r2SCAN meta-GGA run on AlGaAu2 in P2_1/c, no. 14 finished: states at the Fermi level per eV per atom of its element (Au 5d) = 0.077, states at the Fermi level per eV per atom of its element (Ga 4s) = 0.090, states at the Fermi level per eV per atom of its element (Ga 4p) = 0.42, states at the Fermi level per eV per atom of its element (Al 3p) = 0.32
r2SCAN meta-GGA run on MgTaNi2 in P4/mmm finished: states at the Fermi level per eV per atom of its element (Ta 5d) = 1.00, states at the Fermi level per eV per atom of its element (Ni 3d) = 0.58
r2SCAN+rVV10 run on La4P2Cl3 in P-3m1, no. 164 finished: states at the Fermi level per eV per atom of its element (La 5d) = 0.74, states at the Fermi level per eV per atom of its element (La 4f) = 0.12, states at the Fermi level per eV per atom of its element (P 3p) = 0.053, states at the Fermi level per eV per atom of its element (Cl 3p) = 0.040
r2SCAN meta-GGA run on Ir2NiCr in I4/mmm, no. 139 finished: states at the Fermi level per eV per atom of its element (Cr 3d) = 0.88, states at the Fermi level per eV per atom of its element (Ni 3d) = 0.90, states at the Fermi level per eV per atom of its element (Ir 5d) = 0.78
r2SCAN meta-GGA run on Ba12InSi5 in Immm finished: states at the Fermi level per eV per atom of its element (Ba 5d) = 0.15, states at the Fermi level per eV per atom of its element (In 5s) = 0.003, states at the Fermi level per eV per atom of its element (In 5p) = 1.23, states at the Fermi level per eV per atom of its element (Si 3p) = 0.15
r2SCAN meta-GGA run on NbTaCAs in P-3m1, no. 164 finished: states at the Fermi level per eV per atom of its element (Ta 5d) = 0.44, states at the Fermi level per eV per atom of its element (Nb 4d) = 0.53, states at the Fermi level per eV per atom of its element (C 2p) = 0.075, states at the Fermi level per eV per atom of its element (As 4s) = 0.015, states at the Fermi level per eV per atom of its element (As 4p) = 0.15
r2SCAN meta-GGA run on AlZnCa2 in P4/mmm, no. 123 finished: states at the Fermi level per eV per atom of its element (Ca 3d) = 0.47, states at the Fermi level per eV per atom of its element (Zn 3d) = 0.006, states at the Fermi level per eV per atom of its element (Al 3p) = 0.71
r2SCAN meta-GGA run on Ga2CoSc2 in C2/m, no. 12 finished: states at the Fermi level per eV per atom of its element (Sc 3d) = 0.55, states at the Fermi level per eV per atom of its element (Co 3d) = 0.69, states at the Fermi level per eV per atom of its element (Ga 4s) = 0.020, states at the Fermi level per eV per atom of its element (Ga 4p) = 0.32
r2SCAN meta-GGA run on AlPtPdBa in R3m, no. 160 finished: states at the Fermi level per eV per atom of its element (Ba 5d) = 0.39, states at the Fermi level per eV per atom of its element (Pd 4d) = 0.15, states at the Fermi level per eV per atom of its element (Pt 5d) = 0.16, states at the Fermi level per eV per atom of its element (Al 3p) = 0.42
r2SCAN meta-GGA run on Al3FeY3Ge2 in P-62m, no. 189 finished: states at the Fermi level per eV per atom of its element (Y 4d) = 0.091, states at the Fermi level per eV per atom of its element (Fe 3d) = 0.33, states at the Fermi level per eV per atom of its element (Al 3p) = 0.029, states at the Fermi level per eV per atom of its element (Ge 4s) = 0.001, states at the Fermi level per eV per atom of its element (Ge 4p) = 0.039
r2SCAN+rVV10 run on Y8InSb3Te4 in R-3m finished: states at the Fermi level per eV per atom of its element (Y 4d) = 0.46, states at the Fermi level per eV per atom of its element (In 5s) = 0.002, states at the Fermi level per eV per atom of its element (In 5p) = 0.31, states at the Fermi level per eV per atom of its element (Sb 5s) = 0.003, states at the Fermi level per eV per atom of its element (Sb 5p) = 0.075, states at the Fermi level per eV per atom of its element (Te 5s) = 0.003
r2SCAN meta-GGA run on V5Al8 in Cm finished: states at the Fermi level per eV per atom of its element (V 3d) = 0.75, states at the Fermi level per eV per atom of its element (Al 3p) = 0.14
r2SCAN meta-GGA run on Mn3Cu3Se8 in R-3m, no. 166 finished: states at the Fermi level per eV per atom of its element (Cu 3d) = 0.48, states at the Fermi level per eV per atom of its element (Mn 3d) = 0.37, states at the Fermi level per eV per atom of its element (Se 4p) = 0.65
r2SCAN meta-GGA run on CrMo5W6 in P-1, no. 2 finished: states at the Fermi level per eV per atom of its element (W 5d) = 0.35, states at the Fermi level per eV per atom of its element (Mo 4d) = 0.43, states at the Fermi level per eV per atom of its element (Cr 3d) = 0.88
r2SCAN meta-GGA run on TaW2Si6 in C222 finished: states at the Fermi level per eV per atom of its element (Ta 5d) = 0.44, states at the Fermi level per eV per atom of its element (W 5d) = 0.50, states at the Fermi level per eV per atom of its element (Si 3p) = 0.044
r2SCAN meta-GGA run on Ba2Pd6AuP in C2/m finished: states at the Fermi level per eV per atom of its element (Ba 5d) = 0.15, states at the Fermi level per eV per atom of its element (Pd 4d) = 0.21, states at the Fermi level per eV per atom of its element (Au 5d) = 0.079, states at the Fermi level per eV per atom of its element (P 3p) = 0.55